DFT results

At the DFT-r2SCAN level, YCo2Si (Cmcm) shows a nearest neighbours (Co–Co) of 2.22 Å, a nearest neighbours (Co–Si) of 2.26 Å and a nearest neighbours (Y–Co) of 2.95 Å.

According to DFT-r2SCAN, rhombohedral Ag3SF (R3) has a nearest neighbours (Ag–F) of 2.31 Å and a nearest neighbours (Ag–S) of 2.47 Å.

According to DFT-r2SCAN, triclinic AgZn4Ga2 (P1) has a nearest neighbours (Zn–Zn) of 2.49 Å, a nearest neighbours (Ga–Ga) of 2.51 Å, a nearest neighbours (Zn–Ga) of 2.53 Å and a nearest neighbours (Ag–Zn) of 2.64 Å.

According to r2SCAN+rVV10, trigonal LaAgP2Se6 (P-31c) has a nearest neighbours (P–Se) of 2.19 Å, a nearest neighbours (Ag–Se) of 2.89 Å and a nearest neighbours (La–Se) of 3.03 Å.